Compound & Symmetry & System & Theory & Remark & Result \\
\hline
orthorhombic Ca$_7$MgC$_{16}$ & Fmmm & - & DFT-HSE06 & - & theoretical electronic band gap 3.24 eV \\
KAgSiF6 & P312 & Mg substituting for Ag, 1 in 6 & mTASK & doubtful: the result may have an error that comes from the set-up or the analysis & largest on-site spin moment 0.206 μB \\
ZrSnS4 & Cm & sheet, 4 layers & HSE06+D3 & - & average nearest-neighbor distance ⟨d$_{NN}$⟩ 2.545 Å; distance between the outermost atomic planes 21.30 Å; average spacing between adjacent layers 6.129 Å \\
Co$_5$Pt$_6$Cu & - & (010) surface slab, about 11 Å thick ({110} on the underlying tetragonal axes) & optB88-vdW & - & D(E) averaged from about 0.2 eV below to about 0.2 eV above E$_F$ 1.214 states/eV per atom; degree of spin polarisation around E$_F$ -63.74 %; largest on-site spin moment 1.979 μB \\
monoclinic Tb$_3$Y$_2$Ru$_2$O$_{12}$ & C2/m & - & DFT-PBEsol & - & cell volume per atom 12.6 Å³/atom \\
Cs3MnO3 & P1 & - & DFT-HSE06 & - & lattice parameter a 6.943 Å; b 7.415 Å; c 7.507 Å \\
NbW2MoS8 & Imm2 & Bi substituting for W, 1 in 4 & vdW-DF3-opt1 & - & D(E) averaged from about 0.4 eV below to about 0.4 eV above E$_F$ 0.415 states/eV per atom \\
SrCa5Ga4P8 & C2 & - & SCAN+rVV10 & doubtful: it includes the strain energy of another functional's geometry & excess enthalpy over a mechanical mixture of C2/c Sr$_3$Ga$_2$P$_4$ and C2/c Ca$_3$Ga$_2$P$_4$ 17.07 meV/atom \\
monoclinic Zn$_6$SeTe$_5$ & Pm & neutral Te-site vacancy (site 4 of 5), 24-atom cell & DFT-HSE06 & - & theoretical largest E$_g$ near the Fermi energy 1.217 eV; theoretical electronic gap between occupied and empty levels 1.217 eV \\
orthorhombic MgSc$_3$Pt$_2$ & Pmc2$_1$ & Zr dopant on a Sc site (site 1 of 3), 1 in 12 & r2SCAN-L & doubtful: it includes the strain energy of another functional's geometry & energy of substitution 0.39 eV \\
orthorhombic Pt$_2$Co$_5$Cu & Cmmm & - & MACE-MPA-0 (machine-learned potential) & - & v$_t$ (polycrystal) 2.814 km s⁻¹; Debye temperature derived from elastic moduli 403.9 K \\
Cd5Hg7S12 & Pm & - & Stillinger-Weber (force field) & - & VRH shear modulus G 30.81 GPa; E$_{VRH}$ 79.88 GPa; highest Gamma-point phonon wavenumber of the calculated cell 366.1 cm⁻¹; excess enthalpy over a mechanical mixture of R3m CdS and R3m HgS 0.032 meV/atom; Poisson's ratio ν$_H$ in the Hill approximation 0.296; longitudinal sound speed in the polycrystalline material 4.044 km s⁻¹ \\
tetragonal Ti$_4$RhCo & P4/mmm & - & DFT-HSE06 & doubtful: it includes the strain energy of another functional's geometry & heat of formation -0.54 eV/atom \\
monoclinic Ta$_2$SnO$_6$ (110) & C2/m & 3.5 Å film & DFT-PBEsol & doubtful: the cell's symmetry or starting geometry may have kept it from a lower structure & theoretical direct band gap 2.658 eV \\
tetragonal RhPt (110) & I4$_1$/amd & 8.2 Å film & DFT-r2SCAN & - & average nearest-neighbor distance ⟨d$_{NN}$⟩ 2.625 Å; z$_{max}$ − z$_{min}$ of the slab's atomic positions 6.648 Å; minimum interatomic distance 2.583 Å \\
tetragonal Au$_4$Cu$_4$Sn (001) & I4/m & 8.7 Å film & DFT-r2SCAN & doubtful & D(E) averaged from about 0.2 eV below to about 0.2 eV above E$_F$ 0.314 states/eV per atom \\
orthorhombic PbSnS$_2$ (100) & Pmmn & 6.2 Å film & vdW-DF-cx & doubtful: it includes the strain energy of another functional's geometry & specific surface energy 0.69 J/m² \\
MnCo2Bi3S6 & C2/m & - & DFT-PBEsol & - & cell volume per atom 19.6 Å³/atom \\
Hf2Ti2C3N & R-3m & (11-20) surface, 4.7 Å film & DFT-r2SCAN & - & specific surface energy 3.65 J/m² \\
tetragonal TaMoIr$_2$ & P4/mmm & Pt dopant on an Ir site, 1 in 16 & DFT-PBEsol & - & D(E) averaged from about 0.4 eV below to about 0.4 eV above E$_F$ 0.736 states/eV per atom \\
orthorhombic NaCu$_3$ZrSe$_2$S$_2$ & Cmm2 & - & DFT-HSE06 & - & direction-averaged hole mass m$_h$ (harmonic mean) 0.726 m_e \\
tetragonal TiNb & P4/nmm & - & r2SCAN+rVV10 & - & theoretical electronic band gap 0.00 eV \\
trigonal CsMoTeO$_6$ (11-20) & P312 & 5.4 Å film & DFT-r2SCAN & - & electron work function 4.93 eV \\
orthorhombic Li$_2$ZnGeO$_4$ & Pmn2$_1$ & - & rigid-ion Morse (force field) & - & VRH shear modulus G 38.47 GPa; E$_{VRH}$ 103.6 GPa; Poisson's ratio ν$_H$ in the Hill approximation 0.347; longitudinal sound speed in the polycrystalline material 6.311 km s⁻¹; v$_t$ (polycrystal) 3.058 km s⁻¹; Debye temperature derived from elastic moduli 461.5 K \\